HSE06 on r2SCAN geometries run on melt-quenched amorphous InGaZnO4 (quench rate 3 K/ps), Zn atom (bonded to 5 O at 1.97 to 2.13 Å), melt-quench model no. 4, without defects (remark: such values missed their lab check; a learned potential made the glass; the sign means little, as η is near 1) finished: C_Q (e²qQ/h) of ⁶⁷Zn = 14.0 MHz